Calculations on YPdGe3 (space group Cmmm) with r2SCAN yield a nearest-neighbour Pd–Ge distance of 2.40 angstrom, a first-neighbor distance r(Ge–Ge) of 2.45 angstrom and a nearest-neighbour Y–Ge distance of 3.18 angstrom.

Calculations on AlAsO$_6$Zn$_2$ (space group C2/c) with r2SCAN yield a nearest-neighbour As–O distance of 1.77 angstrom, a nearest-neighbour Al–O distance of 1.86 angstrom and a nearest-neighbour Zn–O distance of 1.92 angstrom.

With r2SCAN, we obtain for Y2MgS3 (space group P-3m1) a nearest-neighbour Mg–S distance of 2.64 angstrom and a nearest-neighbour Y–S distance of 2.68 angstrom.

Calculations on Au$_9$Ca$_2$Mg$_3$ (space group C222) with r2SCAN yield a nearest-neighbour Mg–Au distance of 2.74 angstrom, a first-neighbor distance r(Mg–Mg) of 2.74 angstrom, a first-neighbor distance r(Au–Au) of 2.81 angstrom and a nearest-neighbour Ca–Au distance of 2.99 angstrom.

With r2SCAN, we obtain for CuP$_4$Ru$_6$ (space group P$\bar{6}$m2) a nearest-neighbour Ru–P distance of 2.28 angstrom and a nearest-neighbour Cu–P distance of 2.80 angstrom.

Calculations on Mo$_3$NaO$_{10}$Rb (space group Pnma) with r2SCAN yield a nearest-neighbour Mo–O distance of 1.70 angstrom, a nearest-neighbour Na–O distance of 2.33 angstrom and a nearest-neighbour Rb–O distance of 2.89 angstrom.

With r²SCAN+U+rVV10, we obtain for Br$_4$CoCu (space group I$\bar{4}$) a nearest-neighbour Cu–Br distance of 2.39 angstrom and a nearest-neighbour Co–Br distance of 2.42 angstrom.

Calculations on Rh$_2$Sc$_7$Te$_2$ (space group Imm2) with r2SCAN yield a nearest-neighbour Sc–Rh distance of 2.64 angstrom and a nearest-neighbour Sc–Te distance of 2.94 angstrom.

Calculations on AsCaClO$_2$ (space group P2$_1$/m) with r2SCAN yield a nearest-neighbour As–O distance of 1.76 angstrom, a nearest-neighbour Ca–O distance of 2.34 angstrom and a nearest-neighbour Ca–Cl distance of 2.76 angstrom.

With r2SCAN, we obtain for Au$_4$RhTi (space group Cm) a nearest-neighbour Ti–Rh distance of 2.23 angstrom and a first-neighbor distance r(Au–Au) of 2.77 angstrom.

Calculations on Ba$_2$GeS$_4$ (space group Ama2) with r²SCAN+rVV10 yield a nearest-neighbour Ge–S distance of 2.23 angstrom and a nearest-neighbour Ba–S distance of 2.98 angstrom.

Calculations on Br$_6$Hg$_3$Se$_2$Zr (space group P2$_1$/c) with r²SCAN+rVV10 yield a nearest-neighbour Hg–Se distance of 2.52 angstrom and a nearest-neighbour Zr–Br distance of 2.62 angstrom.